Simulation summary

Task: estimate the r²SCAN result for hexagonal Co4PtNi(11-20) surface (P6/mmm) (8.0 Å film).
Answer: work function 4.92 eV